Simulation summary

Within PET-OMAD-S (machine-learned potential), the (11-20) CdGaSbSe surface in R3m, #160 (10.8 Å thick film) is found to have a surface energy of 0.40 J/m2.
Within r2SCAN meta-GGA, the (001) surface of Cs2VF4 in I4/mmm (14.6 Å film) (remark: not the ground state) is found to have a surface energy of 0.11 J/m2.